- NaBa2NpO6 in C2/m: r²SCAN energy offset of the second conduction band from the first 0.93 eV, m_h 4.4 m0, density-of-states mass m_d* for holes 7.3 m0, valence-band effective DOS at 300 K 4.9e+20 per cm³, energy separation between the two highest valence bands 0.09 eV
- CuIn4AlSe8 in P-42m: r²SCAN+rVV10 ratio of bulk to shear moduli (K/G) 1.98, compressional wave velocity 3.49 km/s, sound velocity v_T (shear mode) 1.92 km/s, average sound velocity 2.14 km/s, Debye temperature 213 K, κ_ph,min 0.46 W m-1 K-1
- F15 Hf3 In1 in R-3c, no. 167: r²SCAN cell volume per atom 12.2 Å^3/atom
- Ca3Pt7Si2 in R-3m: r²SCAN real part ε_1 of the complex permittivity for 633 nm light -6.4, imaginary part of the dielectric function at 633 nm 13
- Ag1 Al1 F6 Hg1 in P-31c, no. 163: r²SCAN energy above the convex hull 50 meV per atom, cohesive energy E_c 3.83 eV atom⁻¹, mass density 5.93 g/cm³, SOC-corrected formation energy -2.470 eV atom⁻¹
- Br6 Hg1 Na1 Np1 in P312, no. 149: r²SCAN+U average QTAIM charge of Na 0.87 e, average QTAIM charge of Hg 0.84 e, average QTAIM charge of Np 2.00 e, average QTAIM charge of Br -0.62 e
- β-Mn-type Mo3Al2C: r²SCAN ε_2^inter(3 eV) 16, ε_2^inter(5 eV) 11
- C3 Si3 V4 Y2 in C2/c, no. 15: r²SCAN Drude plasma frequency 2.41 eV, RMS Fermi velocity 2.24 ×10⁵ m/s, product of electrical resistivity ρ and carrier mean free path λ 20.2 ×10⁻¹⁶ Ω m², minimum plasma frequency 1.71 eV, maximum plasma frequency 2.73 eV, resistivity × MFP along the best axis 16.2 ×10⁻¹⁶ Ω m²
- Sn4 Ti6 Y1 in R-3m, no. 166: r²SCAN slope of ln(magnetic moment) vs. ln(volume) 1.26, bulk modulus (K) 100 GPa
- Cr1 Ga2 Ni1 O6 in C2/c, no. 15: r²SCAN+U nickel 3d density of states at the Fermi energy per eV per nickel atom 0.025, gallium 4s density of states at the Fermi energy per eV per gallium atom 0.00, gallium 4p density of states at the Fermi energy per eV per gallium atom 0.004, chromium 3d density of states at the Fermi energy per eV per chromium atom 0.14, oxygen 2p density of states at the Fermi energy per eV per oxygen atom 0.023
- I1 In1 Te1 in P21/c, no. 14: r²SCAN+rVV10 hole eff. mass (16° from a) 0.62 m0, m_h* along b 1.4 m0, hole mass 16° off the ab-plane normal 2.6 m0
- C10H9CdNO8 in P-1: r²SCAN+rVV10 K_0 18 GPa